{"formula": "Ba6Zn6ZrS14", "sg": "I4/mcm", "xc": "HSEsol", "cell volume per atom [A^3/atom]": 23.8}
{"formula": "MgCoGe(001) slab", "sg": "P4/nmm, #129", "case": "sites: 1", "xc": "RPA, on RPBE's structures", "RPA adsorption energy of C [eV]": 2.93, "CH3 adsorption energy (RPA) [eV]": 0.64, "RPA adsorption energy of C relative to that of CH3 [eV]": 2.28}
{"formula": "Ba3MgO4", "sg": "R-3c, #167", "xc": "r2SCAN", "magnetic moment per atom [μB per atom]": 0.00}
{"formula": "KBiTiO4", "sg": "P21/c", "xc": "r2SCAN+rVV10", "effective mass of electrons [mₑ]": 1.08}
{"formula": "Y2Si2O7", "sg": "C2, #5", "xc": "PBEsol", "Wulff-averaged surface energy [J m⁻²]": 0.48, "Wulff area ratio A_{hkl}/A_total for the dominant form [%]": 65, "energy of formation for a particle 5 nanometres in size [eV/atom]": -3.164}
{"formula": "Mg2S2Cl3", "sg": "P-1", "xc": "r2SCAN", "E_f [eV/atom]": -1.55}
{"formula": "Sc4VC4", "sg": "C2/m", "xc": "r2SCAN", "modulus of rigidity [GPa]": 92, "E-modulus [GPa]": 226}
{"formula": "Ag2ThF6", "sg": "P-62m, #189", "xc": "r2SCAN+rVV10", "cell volume per atom [A^3/atom]": 14.0}
{"formula": "Y4Ni3Ge", "sg": "Pmm2, #25", "xc": "r2SCAN", "magnetic moment per atom [μB per atom]": 0.00}
{"formula": "BeS", "sg": "R3m, #160", "xc": "r2SCAN", "E_f [eV/atom]": -1.16, "experiment": "BeS (F-43m): formation enthalpy -56.1 kcal/mol (298 K)"}
{"formula": "NdTmO2Te", "sg": "I4mm", "case": "U: 5, valence: 3, element: Tm", "xc": "r2SCAN+U, with Tm³⁺ and U = 5 eV", "remark": "with that U on Tm alone", "position of the highest occupied 4f level (r2SCAN+U) [eV]": -4.7, "lowest empty 4f level in r2SCAN+U [eV]": 1.6}
{"formula": "Sr24B7N23", "sg": "P4mm, #99", "xc": "r2SCAN", "compression modulus [GPa]": 64}